In2Al3P4Sb (R3m), (11-20) surface, 4.1 Å film / DFT-LDA / ionization energy 5.6 eV
(11-20)-oriented Hg3MgTe4 surface (R3m), 4.6 Å thick / r2SCAN meta-GGA / ionization energy 5.4 eV
silicon monosulfide (Cmc21), sheet, number of layers: 4 / MS-B86bl (remark: doubtful: the cells may differ in a second way, such as a distortion that only some of them made, so their differences needn't come from the stated change) / ionization energy 4.9 eV
FrAsSe3 (P21), (100) surface, 14.8 Å film / DFT (PBEsol) / ionization energy 3.8 eV
(11-20)-oriented AuRbTe surface (P63/mmc), 7.0 Å thick / r2SCAN meta-GGA / ionization energy 4.4 eV
(110)-oriented Cu2MgS2Se2Si surface (Fmm2), 11.0 Å thick / DFT (PBEsol) / ionization energy 5.4 eV
(110)-oriented BaCa3Se4 surface (P4/mmm), 9.2 Å thick / HSEsol / ionization energy 5.0 eV
Cl2CoO8, sheet / r2SCAN+rVV10 / ionization energy 7.7 eV